Simulation summary

DFT (r2SCAN) gives CaCu5-type YCo5 a mass per unit volume of 7.72 g/cm^3, an E_hull (compound itself excluded from the hull) of 24 meV/atom, a cohesive energy of 4.70 eV atom⁻¹ and a N(EF) of 1.35 per eV per atom. In experiments on it, the density is 7.59 g/cm³ (hexagonal). r2SCAN+rVV10 predicts that minrecordite CaZn(CO3)2 has a mass per unit volume of 3.54 g/cm^3, an E_hull (compound itself excluded from the hull) of 6 meV/atom and a cohesive energy of 5.69 eV atom⁻¹. Measurements on CaZn(CO3)2 (R-3) find a density of 3.45 g/cm³ (minrecordite, given as specific gravity). DFT (r2SCAN) gives CeSn4As5 [R-3m, rhombohedral] a mass per unit volume of 6.57 g/cm^3, an E_hull (compound itself excluded from the hull) of 82 meV/atom, a cohesive energy of 3.47 eV atom⁻¹ and a N(EF) of 0.24 per eV per atom. r2SCAN+rVV10 gives Cu2PtTe2I2 [P-3m1, trigonal] a mass per unit volume of 7.39 g/cm^3 and a cohesive energy of 3.45 eV atom⁻¹. r2SCAN+U predicts that MgMn2FeO4 [Pc] has a mass per unit volume of 5.09 g/cm^3 and an E_hull (compound itself excluded from the hull) of 20 meV/atom. r2SCAN+rVV10 predicts that AgCu(CN)2 [R-3m] has a mass per unit volume of 3.85 g/cm^3, an E_hull (compound itself excluded from the hull) of 452 meV/atom and a cohesive energy of 4.95 eV atom⁻¹. DFT (r2SCAN) predicts that TlYSe2 [R-3m, rhombohedral] has a mass per unit volume of 6.43 g/cm^3 and a cohesive energy of 4.43 eV atom⁻¹. In experiments on TlYSe2 (monoclinic), the density is 6.34 g/cm³ (X-ray). r2SCAN+rVV10 gives BiHgO2I [P4mm, tetragonal] a mass per unit volume of 8.14 g/cm^3 and a cohesive energy of 2.87 eV atom⁻¹. r2SCAN+rVV10 gives open-framework Si (Si24) [Cmcm, orthorhombic] a mass per unit volume of 2.16 g/cm^3, an E_hull (compound itself excluded from the hull) of 119 meV/atom and a cohesive energy of 4.70 eV atom⁻¹. In experiments on it, the density is 2.163 g/cm³ (Si24). In experiments on Si (Fd-3m), the cohesive energy is 450 kJ/mol (enthalpy of sublimation). r2SCAN+rVV10 gives NpB2O6 [C2] a mass per unit volume of 5.26 g/cm^3, an E_hull (compound itself excluded from the hull) of -16 meV/atom and a cohesive energy of 6.61 eV atom⁻¹. r2SCAN+D4 gives ZnMoO4 [P-43m, cubic] a mass per unit volume of 4.82 g/cm^3 and an E_hull (compound itself excluded from the hull) of 73 meV/atom. In the lab, ZnMoO4 (P-1) shows a density of 4.34 g/cm³. DFT (r2SCAN) predicts that Na2V2B2O9 [R-3, rhombohedral] has a mass per unit volume of 2.66 g/cm^3 and a cohesive energy of 5.65 eV atom⁻¹. r2SCAN+rVV10 gives C2N2Cl4 [P21/c] a mass per unit volume of 2.09 g/cm^3, an E_hull (compound itself excluded from the hull) of 342 meV/atom and a cohesive energy of 3.65 eV atom⁻¹. DFT (r2SCAN) predicts that EuTaWO6 [P4mm] has a mass per unit volume of 8.45 g/cm^3, an E_hull (compound itself excluded from the hull) of 44 meV/atom, a cohesive energy of 6.81 eV atom⁻¹ and a N(EF) of 0.28 per eV per atom. DFT (r2SCAN) predicts that ZnAl2Te4 [C222_1, orthorhombic] has a mass per unit volume of 4.64 g/cm^3, an E_hull (compound itself excluded from the hull) of 54 meV/atom and a cohesive energy of 3.06 eV atom⁻¹. As measured, ZnAl2Te4 (defect chalcopyrite, I-4) has a density of 4.95 g/cm³ (structure uncertain). DFT (r2SCAN) predicts that Bi2Si2O7 [P-1, triclinic] has a mass per unit volume of 6.54 g/cm^3, an E_hull (compound itself excluded from the hull) of 36 meV/atom and a cohesive energy of 5.33 eV atom⁻¹. DFT (PBE) gives CeYAl2O6 [Pmc2_1, orthorhombic] a mass per unit volume of 5.84 g/cm^3, an E_hull (compound itself excluded from the hull) of 32 meV/atom and a cohesive energy of 6.64 eV atom⁻¹. DFT (r2SCAN) gives CaCO2(SO4) [C2, monoclinic] a mass per unit volume of 2.22 g/cm^3, an E_hull (compound itself excluded from the hull) of 78 meV/atom and a cohesive energy of 5.27 eV atom⁻¹. DFT (r2SCAN) gives Ba3Gd4O9 [R3, rhombohedral] a mass per unit volume of 6.94 g/cm^3, an E_hull (compound itself excluded from the hull) of 33 meV/atom and a cohesive energy of 6.34 eV atom⁻¹. DFT (r2SCAN) predicts that Mg2Rh4Sn3 [R-3m, rhombohedral] has a mass per unit volume of 8.78 g/cm^3, a cohesive energy of 4.50 eV atom⁻¹ and a N(EF) of 0.23 per eV per atom. DFT (PBEsol) predicts that Ti3O [R-3m] has a mass per unit volume of 5.04 g/cm^3 and a N(EF) of 0.88 per eV per atom. DFT (r2SCAN) predicts that Na3LuSb2 [P-3m1, trigonal] has a mass per unit volume of 5.24 g/cm^3 and a cohesive energy of 2.79 eV atom⁻¹. r2SCAN+rVV10 predicts that KNaCu2O4 [P2_1/m, monoclinic] has a mass per unit volume of 3.57 g/cm^3, an E_hull (compound itself excluded from the hull) of 32 meV/atom and a cohesive energy of 3.87 eV atom⁻¹. DFT (r2SCAN) predicts that Ra3In2O5Cl2 [I4/mmm, tetragonal] has a mass per unit volume of 7.35 g/cm^3, an E_hull (compound itself excluded from the hull) of -7 meV/atom and a cohesive energy of 4.60 eV atom⁻¹.